Calculated properties

Calculations on triclinic Al1 Ga1 In2 P2 Sb2 (P1) with PBEsol+D3(BJ) (remark: doubtful: it includes the strain energy of another functional's geometry) yield an In2GaAlP4–In2GaAlSb4 mixing energy (I-4 endmembers as reference) of 21.62 meV per atom.
Calculations on Ba4Zn2Sb3P (Cm) (on the lattice of Ba4Zn2As3P) with PBEsol0 yield a computed band gap of 1.30 eV.